First-principles data

Calculations on LiMgScWN₄ in Pc with HSE yield a calculated direct gap Eg^dir of 3.61 eV and a calculated Eg (with SOC) of 3.22 eV.
Calculations on high-temperature barium metasilicate with r²SCAN yield a net spin moment of 0.00 μB/atom.
With r²SCAN, we obtain for Ir2Pt3P10 in P21/c an atomic volume of 15.4 Å³ per atom.
With HSE, we obtain for scandium gallium oxide (ScGaO₃) in R3m a calculated direct gap Eg^dir of 4.82 eV and a calculated Eg (with SOC) of 4.82 eV.